Within r²SCAN+rVV10//rev-vdW-DF2, CF2C(O)O adsorbed on Ru(0001) (remark: the same calculation in rev-vdW-DF2 missed its lab check) is found to have a formation energy referenced to gas-phase H2O, CH4, HF and H2 of 3.41 eV. Within HISS, the point defect Cd_Al in wurtzite aluminium nitride (total magnetic moment 1 μB for q = 0 and 0 μB for q = -1) (remark: such barriers missed their lab check, and real ones can be far lower) is found to have an Eb (Marcus), hole capture, q = -1 of 0.14 eV. water-induced Si–N bond scission in aqueous Si(NH2)3-NHBH2 (a molecular model of SiBN) (3 additional explicit water molecules, pure water, associative pathway, not the lowest one found) was studied in LC-ωPBE-D3(BJ)/SMD//B3LYP-D4 (remark: this method missed its lab check; ωB97M-V's Si-N barriers are far below those from measured etch rates), where its ΔG‡ at 25 °C (maximum rise in G from the reactants or any prior minimum) equals 109.4 kJ mol⁻¹. Vacancy-trapped oxygen in W (wolfram) (Pm-3n, no. 223) (the lowest of the inequivalent W sites, vacancies in equilibrium, under 1 bar each of H2O and H2, if no compound forms) was studied in RPBE on rescaled r²SCAN geometries (remark: not checked against measurements), where its log10 of the oxygen solubility (atoms per host atom) at 100 °C equals -57.3, its log10 of the oxygen solubility (atoms per host atom) at 400 °C equals -32.4 and its log10 of the oxygen solubility (atoms per host atom) at 800 °C equals -20.7. a 2-atom Ta nanocluster on the CH3-capped Si(111) surface, one CH3 per top Si atom (lowest-lying isomer found, unreacted with the support) was studied in rev-vdW-DF2 (remark: the same calculation in r2SCAN+rVV10 missed its lab check; rests on an intact structure that is metastable against reacting with the surface; a lower structure may have been missed), where its excess energy per atom relative to the bulk metal equals 5.54 eV and its binding energy per atom relative to free atoms (positive = bound) equals 2.71 eV. The reaction O-H* + Hf(NMe2)4 → O-Hf(NMe2)3* + HNMe2 (Hf(NMe2)4 = tetrakis(dimethylamido)hafnium) at a full inhibitor layer of hexamethyldisilazane (bound by SiMe3(NHSiMe3) + H* → SiC3H9* + SiC3H11N; 2.5 per nm²), less one molecule per cell, on amorphous HfO2 with 6.7 OH/nm² (cell footprint 1.19 nm²) was studied in HSE06-D3(BJ)//r²SCAN+rVV10 (remark: not checked against measurements; from a constrained structure, not a true saddle; one patch of a glass that a learned potential made; the top may be a constrained point on the way into the layer), where its ETS relative to the separated reactants equals -1.07 eV and its shift of the transition-state energy by the inhibitor, inhibited less uninhibited surface, each at its best site equals 0.98 eV. a pair of neutral Cu and Ge atoms in vacuum (spin-polarized (unrestricted), lowest state found) was studied in scalar-relativistic r²SCAN, where its net unpaired electron count at an internuclear distance of 0.6 Å equals 1, its net unpaired electron count at an internuclear distance of 0.7 Å equals 1, its net unpaired electron count at an internuclear distance of 0.8 Å equals 1, its net unpaired electron count at an internuclear distance of 1 Å equals 3, its net unpaired electron count at an internuclear distance of 1.1 Å equals 3 and its net unpaired electron count at an internuclear distance of 1.2 Å equals 3. Within DFT-LDA, wurtzite ZnO co-doped with Na (4.17% of cation sites) and Al (4.17% of cation sites) (σ = 0, monodomain, single SQS configuration, Zn44Na2Al2O48) (remark: not checked against measurements) is found to have an e33 of 1.29 C/m2, an e31 of -0.66 C/m2, an e15 of -0.51 C/m2 and an e31,eff of a substrate-clamped thin film of -1.33 C/m2. an O vacancy decorated with 2 H atoms close to the a-Al2O3/bixbyite-In2O3(001) interface (site in bixbyite In2O3, depth 0.0 Å, origin at interface 1) was studied in HISS (remark: one site in one model; not checked against measurements), where its binding energy of 2 H relative to free atoms (positive = bound), in charge state +2 before and after equals 5.97 eV, its binding energy of 2 H relative to free atoms (positive = bound), in charge state 0 before and after equals 4.49 eV and its binding energy (positive if bound) relative to 2 free H atoms (Fermi level at the CBM of bixbyite In2O3) equals 4.70 eV. Within ωB97M-V//r²SCAN+rVV10, BF3 on F-terminated wurtzite ZnO(10-10), 11.9 F per nm² (not dissociated, surface concentration 0.75E14 cm-2) (remark: not checked against measurements; the surface is metastable, as it has a lower form) is found to have an adsorption energy, defined as E(adsorbate/surface) − E(surface) − E(free adsorbate) of -1.21 eV. the second transition state in the aqueous cleavage of the Si-N bond of Si(OH)2F-NHSiH3 (a cluster model of silicon nitride) by F⁻ (3 further explicit waters, etchant at 1 mol/L, associative path; at this point: H transfer) was studied in ωB97M-V/SMD//B3LYP-D4, where its WBI(Si–N_leaving) equals 0.50, its IAO charge on the central Si atom equals 1.93 e and its IAO charge on the leaving N equals -1.05 e. Within r²SCAN, an In atom (bonded to 5 O at 2.05 to 2.26 Å) in a-InGaZnO4 (cooling rate 3 K/ps) (defect-free quenched configuration #3) (remark: such values missed their lab check, which had only other elements; a learned potential made the glass) is found to have a ¹¹⁵In nuclear quadrupole coupling constant (C_Q) of 152 MHz and a ηQ of 0.79. the splitting of surface-bound BO into adsorbed boron and oxygen atoms on Rh(111) was studied in r²SCAN+rVV10//rev-vdW-DF2 (remark: not checked against measurements; the slab's lower magnetic state isn't used), where its ΔE_rxn (species adsorbed separately) equals 0.86 eV. Within GGA-PBEsol, L12 Rh3Sc (r2SCAN-relaxed structure) is found to have a ρλ at constant λ of 7.21 ×10⁻¹⁶ Ω m². the reaction AlCl2I* → AlCl2* + I* on Al-terminated Al3Ti(110) was studied in rev-vdW-DF2 (remark: this method puts whole depositions too far uphill), where its ΔE_rxn (species adsorbed separately) equals 0.07 eV. F on O's site in amorphous In-Ga-Zn oxide (In:Ga:Zn = 1:2:1) (charge -1, as a fluoride ion, with two electrons trapped near it, with F bonded to Ga at 2.09 Å, Zn at 2.09 Å, In at 2.26 Å, Zn at 2.45 Å) was studied in r²SCAN (remark: a learned potential made the glass; in a larger cell the conduction band may take its electrons; the ion has left its site, so it's more like an interstitial near a neutral vacancy), where its harmonic frequency of the defect's highest localized mode with the host clamped equals 373 1/cm and its q_Bader of that F equals -0.81 e. One NH3 molecule in amorphous SiBCN with 8% H (modelled as Si28B24N54C8H10) (at one cell's bottleneck, in a ring of 4 Si, 5 B and 9 N atoms, centred 1.65 Å from the nearest atom of the undisturbed glass, closest contact N to H 1.84 Å, at the transition state) was studied in r²SCAN+rVV10 (remark: the glass is a bond-switching model; for the intact gas, which may also react with the glass; a lower path may be missing), where its net molecular charge (Bader) equals 0.00 e, its largest bond distance within the molecule equals 1.021 Å, its largest atomic displacement u_max (glass atoms only) equals 0.48 Å and its deformation energy of the glass equals 0.22 eV. Within transition-state theory on r²SCAN+rVV10, the reaction C3H7Cl2OSi* + H2 → C3H8Cl2OSi + H* at a full inhibitor layer of trichloro(propyl)silane (bound by Si(nPr)Cl3 + H* → SiC3H7Cl2* + HCl; 2.7 per nm²) on amorphous Al2O3 with 7.2 OH/nm² (surface cell area 1.11 nm², p = 10 Pa) (remark: this method missed its lab check on layers' densities and losses; one patch of a glass that a learned potential made; the slab has a lower form; with estimated vibrations) is found to have a base-10 logarithm of the Arrhenius A factor for reaction from the adsorbed precursor state in s⁻¹ at 250 °C of 10.1 and a log k (base 10, k in s⁻¹) for the surface reaction from the adsorbed state at 250 °C of -11.4. A nearest-neighbor Ga_Si–P_Si pair in alpha-quartz silicon(IV) oxide (P3_221, no. 154) (charge -1, spin 1/2, about C1 symmetry, nucleus: P with 4 O at 1.54 to 1.70 Å, part of the defect and with the most spin) was studied in HSE (remark: this charge is never the stable one), where its net unpaired spin inside the atomic Voronoi polyhedron equals 0.524 electrons, its s-projected spin magnetization within the atom's PAW sphere equals 0.141 electrons, its p-orbital spin population in the atom's PAW sphere equals 0.178 electrons and its d-orbital spin population in the atom's PAW sphere equals 0.038 electrons. substitutional Sb at a site 1.8 Å below the Cu(100) surface was studied in RPBE on rescaled rev-vdW-DF2 geometries (remark: the same calculation in rev-vdW-DF2 missed its lab check on pure metals; metastable, as a structure with a displaced host atom lies lower), where its Sb-on-Cu defect formation energy E_f (chemical potentials: gas-phase SbH3 − 3/2 H2 for Sb, elemental solid for Cu) equals -0.27 eV and its impurity segregation energy, E(this site) − E(same site type 5.4 Å deep) equals 0.24 eV. A Zr atom (bonded to 6 O at 2.03 to 2.29 Å and 1 H at 2.15 Å; bonded to the added H; 1.1 Å into the orthorhombic Hf0.5Zr0.5O2 from the interface) at interstitial H (charge -1; 0.4 Å into the amorphous SiO2 from the interface) in a stack of orthorhombic Hf0.5Zr0.5O2(100) on amorphous SiO2 was studied in PBEsol ΔSCF on HSE06 geometries (remark: atoms' shifts narrowly missed their lab check; one small model of the interface; the alloy is an ordered stand-in), where its Zr 3d binding energy shift with respect to the same atom without the defect equals -0.38 eV, its initial-state component of the Zr 3d CLS vs. the same atom in the defect-free cell equals -0.33 eV and its contribution of final-state screening to the zirconium 3d XPS shift compared with the same atom without the defect equals -0.05 eV. Within LAK on r²SCAN geometries, an O atom (bonded to 2 In and 1 Zn at 1.95 to 2.14 Å) in amorphous 5:1:6 indium-gallium-zinc oxide (defect-free quenched configuration #2) (remark: such values missed their lab check; a learned potential made the glass) is found to have a C_Q (e²qQ/h) of ¹⁷O of 4.34 MHz. aluminum and tungsten co-doped tetragonal-phase ZrO2 (P42/nmc), at 6.25% and 3.12% of cation sites, respectively (0 GPa, Zr29Al2WO64 quasirandom supercell, single configuration) was studied in r²SCAN+rVV10 (remark: not checked against measurements; the tetragonal cell is distorted, and is tetragonal only on average), where its K_VRH equals 178 GPa and its VRH shear modulus equals 47 GPa. Within DD-RSH-CAM, the point defect Ga_Si in 4H-carborundum (site 2b, first coordination shell 4 × C, average site–C distance 1.89 Å) (remark: this charge state isn't settled) is found to have a shortest Ga–C bond length, q = 0 of 1.98 Å, a magnitude of the Ga displacement from its lattice site for defect charge 0 of 0.03 Å, a shortest Ga–C bond length, q = -1 of 2.00 Å and a magnitude of the Ga displacement from its lattice site for defect charge -1 of 0.01 Å.